{"formula": "atomic Al adsorbed on Al/Ni-terminated NiAl(110)", "case": "0.94 nm² cell", "xc": "RPBE//rev-vdW-DF2", "remark": "not checked against measurements; at best metastable in rev-vdW-DF2", "E_f per adsorbate at 14.9 nm⁻² (average, referenced to bulk Al) [eV]": -0.15}
{"formula": "amorphous In-Ga-Zn oxide (In:Ga:Zn = 2:2:1)", "case": "Ga atom (bonded to 4 O at 1.83 to 1.87 Å), defect-free, quenched sample 6", "xc": "LAK on r2SCAN geometries", "remark": "such values missed their lab check; a learned potential made the glass", "⁷¹Ga quadrupolar coupling constant C_Q [MHz]": 14.7}
{"formula": "gaseous BiS", "case": "name: bismuth monosulfide", "xc": "ωB97X-D3(BJ)", "vibrational zero-point energy [eV]": 0.031, "ω_harm [cm-1]": 495}
{"formula": "a free-standing (11-20) film of 10 cation layers cut from wurtzite (P63mc) AlN", "case": "with 1 NH3 taken up on each face per 27 Å² cell", "xc": "r2SCAN+rVV10", "remark": "not checked against measurements", "cation interlayer distance d_1,2, counted from the surface and averaged over the two sides of the slab [Å]": 1.466, "cation interlayer distance d_2,3, counted from the surface and averaged over the two sides of the slab [Å]": 1.569, "cation interlayer distance d_3,4, counted from the surface and averaged over the two sides of the slab [Å]": 1.547, "cation interlayer distance d_4,5, counted from the surface and averaged over the two sides of the slab [Å]": 1.552, "cation interlayer distance d_5,6, counted from the surface and averaged over the two sides of the slab [Å]": 1.551}
{"formula": "In2Ba", "sg": "Imma", "case": "r2SCAN structure, axes a < b < c", "xc": "HSE06 + Boltzmann transport with a constant mean free path", "remark": "not checked against measurements", "transverse orbital magnetoresistance Δρ/ρ at Bλ = 100 T nm (averaged over three axes) [%]": 4.4, "transverse orbital magnetoresistance Δρ/ρ at Bλ = 1000 T nm (averaged over three axes) [%]": 160, "longitudinal orbital magnetoresistance Δρ/ρ at Bℓ = 100 T nm, averaged over three axes [%]": 1.9, "longitudinal orbital magnetoresistance Δρ/ρ at Bℓ = 1000 T nm, averaged over three axes [%]": 28}
{"formula": "W(110) (clean surface)", "case": "reaction HfCp2Me2 → Hf(C5H5)2Me* + Me* (HfCp2Me2 = bis(cyclopentadienyl)dimethylhafnium) at a full inhibitor layer of aniline (bound by aniline → C6H6N* + ½ H2; 2.0 per nm²), 1.48 nm² cell", "xc": "rev-vdW-DF2//r2SCAN+rVV10", "remark": "not checked against measurements; from a constrained structure, not a true saddle", "transition-state energy relative to the separated reactants [eV]": 0.86, "activation energy from the adsorbed state [eV]": 1.69, "increase in TS energy caused by the inhibitor, relative to the uninhibited surface, each at its best site [eV]": 2.74}
{"formula": "monoclinic HfO2", "sg": "P2_1/c", "case": "substitutional fluorine on the oxygen site (F_O), charge -1, on the O site with 3 Hf at 2.04 to 2.14 Å", "xc": "r2SCAN", "remark": "such values missed their lab check, which had only other elements; the frozen core may make Hf's shifts 10 to 20% too large", "initial-state Hf 4f BE shift vs. pristine bulk (one atom at 2.2 Å from the defect center, lower-valued of 2 distinct environments there) [eV]": -0.78, "Hf 4f BE shift vs. defect-free bulk in the initial-state approximation (single atom 2.2 Å from the defect centre, higher-valued of 2 environments at this distance) [eV]": 0.23, "Hf 4f E_B(defective) − E_B(pristine) in the initial-state picture for an atom 2.3 Å from the defect centre [eV]": 0.03, "Hf 4f E_B(defective) − E_B(pristine) in the initial-state picture for an atom 3.6 Å from the defect centre [eV]": -0.09, "Hf 4f E_B(defective) − E_B(pristine) in the initial-state picture for an atom 3.9 Å from the defect centre [eV]": -0.28, "Hf 4f E_B(defective) − E_B(pristine) in the initial-state picture for an atom 4.5 Å from the defect centre [eV]": -0.47}
{"formula": "perovskite SrTiO3 with 2 Hf for Ti in 8 formula units", "case": "one quasi-random cell, stress-free, space group Cmc21, pseudocubic axes a ≤ b ≤ c, single domain at 0 K and fixed strain", "xc": "LDA", "remark": "the same calculation in r2SCAN+rVV10 missed its lab check; functionals give different space groups; the cell is polar, so this may be a frozen ferroelectric's response; omits the quantum motion that keeps real SrTiO3 non-polar", "effective dielectric constant along the b axis over a ±1 MV/cm field range": 147, "induced polarisation along the b axis at 1 MV/cm [μC/cm2]": 12.89, "energy storage density at 1 MV/cm along b [J/cm³]": 4.60}
{"formula": "NH2-functionalized (101) face of α-cristobalite SiO2 (4.9 groups/nm²)", "case": "band of the rock of NH2 bonded to Si (2 modes per cell) at the reacting site after the step N-H* + Hf(NEtMe)4 → N-Hf(NEtMe)3* + HNEtMe, 1.6 nm² cell", "xc": "r2SCAN+rVV10", "remark": "not checked against measurements; one of several forms of this termination; the product may have lower forms", "IR intensity per cell with the field normal to the surface [km/mol]": 10}
{"formula": "electron-impact fragmentation of CH2=CF gas into the cation CH2C⁺ and the atomic anion F⁻", "case": "parent molecule: 1-fluorovinyl radical", "xc": "r2SCAN-D4//ωB97X-D3(BJ)", "remark": "not checked against measurements", "0 K thermochemical limit for the reaction [eV]": 12.12}
{"formula": "HN(CH3)2 adsorbate on the Ni/Si-terminated NiSi(111) facet", "xc": "optB88-vdW//rev-vdW-DF2", "remark": "the same calculation in rev-vdW-DF2 missed its lab check", "adsorption energy E_ads (negative = bound) [eV]": -1.55, "ΔE_f (vs. CH4(g), NH3(g), H2(g)) [eV]": 0.33}
{"formula": "reaction Ti(N(CH3)2)2Cp(NH)* → Ti(HN(CH3)2)(N(CH3)2)CpN* on N/Ti-terminated TiN(100)", "xc": "harmonic transition-state theory on optB88-vdW//rev-vdW-DF2", "remark": "the same calculation in rev-vdW-DF2 missed its lab check on barriers; a much lower path may exist", "log10 of the rate constant of the forward reaction in s⁻¹ at 200 °C": -6.1, "log10 of the rate constant of the forward reaction in s⁻¹ at 300 °C": -2.3, "log10 of the rate constant of the forward reaction in s⁻¹ at 400 °C": 0.4, "log10 of the reverse rate coefficient in s⁻¹ at 300 °C": 6.6}
{"formula": "attack of aqueous F⁻ that breaks the Ge–Ge bond of the SiGe cluster model Ge(SiH3)2(OH)-GeH3", "case": "3 further explicit waters, etchant at 1 mol/L, direct path with no adduct", "xc": "ωB97M-V/SMD//B3LYP-D4", "remark": "this method missed its lab check", "electronic energy of the pre-reaction complex with respect to the separated reactants [kJ mol⁻¹]": -43.8, "ΔE_el(INT, bond cleaved, new group on the central atom) vs. separated reactants [kJ mol⁻¹]": 41.1, "electronic energy change from the isolated reactants to transition state 2 (hydrogen transfer) [kJ mol⁻¹]": 87.0, "electronic energy of the product complex relative to the isolated reactants [kJ mol⁻¹]": -21.6}
{"formula": "gas-phase dissociation BMe2(OCH2CF3) → BMe2 + OCH2CF3", "xc": "B2GP-PLYP-D3(BJ)//ωB97X-D3(BJ)", "remark": "not checked against measurements", "bond cleavage energy at 0 K [eV]": 5.89}
{"formula": "amorphous Ga-Zn oxide (Ga:Zn = 2:1)", "case": "Ga atom (neighbours O at 1.86, 1.88 and 1.91 Å; nearest metal Zn at 2.81 Å; 1.92 Å from the defect) with the most spin in its sphere at an O vacancy (charge +1; the missing O was bonded to 2 Ga and 1 Zn; nearest metals Ga at 1.9 Å, Zn at 2.3 Å, Ga at 2.4 Å, Ga at 2.9 Å and Ga at 3.3 Å)", "xc": "r2SCAN", "remark": "a learned potential made the glass; this form is never the stable one in HSE06", "s-projected atomic spin population (PAW sphere) [electrons]": 0.132, "p contribution to the atom's net spin in its projector augmented-wave (PAW) sphere [electrons]": 0.111, "on-site d spin population (PAW sphere) [electrons]": 0.005}
{"formula": "Ru in place of one Al atom in the top plane of the Al/Co-terminated CoAl(110) surface", "xc": "BEEF-vdW on rescaled rev-vdW-DF2 geometries", "remark": "the same calculation in rev-vdW-DF2 missed its lab check on pure metals; magnetic, but relaxed without spin; reference state: magnetic, but relaxed without spin", "seg. energy (ref. like site at depth 4.1 Å, negative favors this site) [eV]": -0.58}